reaction Cu(vtms)* → Cu* + vtms* on Al/Cu-terminated η2-CuAl(001) (axes b < c < a), vtms: vinyltrimethylsilane, SiC5H12 by rev-vdW-DF2 (remark: DFT didn't follow the whole path) => Cu-C distance in the transition state (breaking bond) 2.12 Å, magnitude of the transition state's imaginary frequency (rigid slab) 40 cm-1, net Bader charge on the adsorbate in the transition state -1.62 e, zero-point correction to the forward barrier -0.02 eV